Simulation summary

- BaCaTe2S6 in R3: r2SCAN meta-GGA volume per atom 29.5 A^3/atom